Simulation summary

monoclinic Tl3Sb2AsTe6 (C2/m); SevenNet-l3i5 (machine-learned potential); transverse sound velocity v_t of the polycrystalline aggregate 1.306 km s⁻¹; elastic Debye temperature θ_D 134.7 K
orthorhombic Ge2TiSiO8 (Pmmm); SevenNet-0 (machine-learned potential); transverse sound velocity v_t of the polycrystalline aggregate 4.964 km s⁻¹; elastic Debye temperature θ_D 774.8 K
CdSr2Ca2O5 (Cm); SevenNet-l3i5 (machine-learned potential); transverse sound velocity v_t of the polycrystalline aggregate 3.231 km s⁻¹; elastic Debye temperature θ_D 429.9 K
orthorhombic ordered Ga0.5Al0.5P0.25Sb0.75 (Pmm2); r2SCAN meta-GGA; transverse sound velocity v_t of the polycrystalline aggregate 2.852 km s⁻¹; elastic Debye temperature θ_D 315.0 K
Co3CuNi4 (P2/m); EAM (force field); transverse sound velocity v_t of the polycrystalline aggregate 2.905 km s⁻¹; elastic Debye temperature θ_D 433.7 K
trigonal ordered Sc2Co3In0.5Ga0.5 (P-3m1); DFT (PBEsol); transverse sound velocity v_t of the polycrystalline aggregate 2.548 km s⁻¹; elastic Debye temperature θ_D 351.9 K
orthorhombic ordered Hf2In0.75Ga0.25C (Imm2); PET-OMat-S (machine-learned potential); transverse sound velocity v_t of the polycrystalline aggregate 2.782 km s⁻¹; elastic Debye temperature θ_D 353.4 K
tetragonal CaMnRuGe2 (I-4m2); DFT (PBEsol); transverse sound velocity v_t of the polycrystalline aggregate 2.790 km s⁻¹; elastic Debye temperature θ_D 358.7 K
orthorhombic ZrFe4SiGe (Cmmm); MACE-MPA-0 (machine-learned potential); transverse sound velocity v_t of the polycrystalline aggregate 2.900 km s⁻¹; elastic Debye temperature θ_D 409.6 K
cubic Cr4Ru8Be3Sn (Pm-3m); DFT (PBEsol); transverse sound velocity v_t of the polycrystalline aggregate 3.307 km s⁻¹; elastic Debye temperature θ_D 476.9 K
orthorhombic ordered BaLaSb0.5As0.5 (Cmcm); PET-OMat-S (machine-learned potential); transverse sound velocity v_t of the polycrystalline aggregate 1.644 km s⁻¹; elastic Debye temperature θ_D 164.2 K
monoclinic K5AuCl4 (C2/m); DFT (PBEsol); transverse sound velocity v_t of the polycrystalline aggregate 1.776 km s⁻¹; elastic Debye temperature θ_D 186.3 K
monoclinic ordered Mg0.2Cd0.8S0.6Te0.1Se0.3 (Pm); PET-OMAD-S (machine-learned potential); transverse sound velocity v_t of the polycrystalline aggregate 1.776 km s⁻¹; elastic Debye temperature θ_D 200.6 K
Zr3TeSe2 (R32); PET-OMAD-S (machine-learned potential); transverse sound velocity v_t of the polycrystalline aggregate 3.075 km s⁻¹; elastic Debye temperature θ_D 369.1 K
triclinic Ta8Ag3Au (P1); EAM (force field) (remark: doubtful: it relaxed to a cell whose proportions differ from the given one's by over 8%); transverse sound velocity v_t of the polycrystalline aggregate 1.841 km s⁻¹; elastic Debye temperature θ_D 234.0 K
orthorhombic Cu2Ga6AsP3Te4 (Fmm2); PET-MAD-S 1.6+D3(BJ) (machine-learned potential); transverse sound velocity v_t of the polycrystalline aggregate 2.566 km s⁻¹; elastic Debye temperature θ_D 296.5 K
monoclinic SnGeC3Si7 (Cm); PET-OMat-S (machine-learned potential); transverse sound velocity v_t of the polycrystalline aggregate 3.904 km s⁻¹; elastic Debye temperature θ_D 518.7 K
orthorhombic CoNiIn6 (Pmn2_1); PET-OMat-S (machine-learned potential); transverse sound velocity v_t of the polycrystalline aggregate 1.818 km s⁻¹; elastic Debye temperature θ_D 218.1 K
orthorhombic Pd4Ag2Hg (Immm); r2SCAN meta-GGA; transverse sound velocity v_t of the polycrystalline aggregate 1.829 km s⁻¹; elastic Debye temperature θ_D 242.2 K
trigonal ordered Ag2Al0.5Ga0.5 (P321); PET-OMat-S (machine-learned potential); transverse sound velocity v_t of the polycrystalline aggregate 1.906 km s⁻¹; elastic Debye temperature θ_D 247.2 K
orthorhombic SrPdInGa3 (Cmcm); DFT (PBEsol); transverse sound velocity v_t of the polycrystalline aggregate 2.162 km s⁻¹; elastic Debye temperature θ_D 262.4 K
monoclinic Ca3Y3P3Te2S (Cm); r2SCAN meta-GGA; transverse sound velocity v_t of the polycrystalline aggregate 3.225 km s⁻¹; elastic Debye temperature θ_D 358.1 K
tetragonal Ti8NiIrCo2 (I4/mmm); PET-OMat-S (machine-learned potential); transverse sound velocity v_t of the polycrystalline aggregate 2.987 km s⁻¹; elastic Debye temperature θ_D 406.1 K
FeCoNi10 (C2/m); MEAM (force field); transverse sound velocity v_t of the polycrystalline aggregate 3.156 km s⁻¹; elastic Debye temperature θ_D 471.1 K
orthorhombic ordered Ta7Si0.5Ge0.5 (Cmmm); PET-OMat-S (machine-learned potential); transverse sound velocity v_t of the polycrystalline aggregate 1.744 km s⁻¹; elastic Debye temperature θ_D 224.4 K
orthorhombic Fe3CoB2 (Fmm2); MACE-MPA-0 (machine-learned potential); transverse sound velocity v_t of the polycrystalline aggregate 4.443 km s⁻¹; elastic Debye temperature θ_D 707.0 K
cubic ordered RuPdSb0.75As0.25 (P-43m); PET-OMAD-S (machine-learned potential); transverse sound velocity v_t of the polycrystalline aggregate 2.322 km s⁻¹; elastic Debye temperature θ_D 299.4 K
In2SnBr2I2 (C2/m); DFT (PBEsol); transverse sound velocity v_t of the polycrystalline aggregate 1.186 km s⁻¹; elastic Debye temperature θ_D 120.0 K
Mn6Fe2Co3Ge (Amm2); PET-OMat-S (machine-learned potential); transverse sound velocity v_t of the polycrystalline aggregate 3.034 km s⁻¹; elastic Debye temperature θ_D 438.5 K
monoclinic Hf2TiRu6Fe3C3 (C2/m); PET-OMat-S (machine-learned potential); transverse sound velocity v_t of the polycrystalline aggregate 3.793 km s⁻¹; elastic Debye temperature θ_D 538.0 K
orthorhombic ordered Cd0.25Mg0.5Hg0.25S0.75Se0.25 (Amm2); PET-OMat-S+D3(BJ) (machine-learned potential); transverse sound velocity v_t of the polycrystalline aggregate 1.846 km s⁻¹; elastic Debye temperature θ_D 212.9 K
orthorhombic LaLuCr2CSi2 (Cmcm); PET-OMat-S (machine-learned potential); transverse sound velocity v_t of the polycrystalline aggregate 3.215 km s⁻¹; elastic Debye temperature θ_D 403.8 K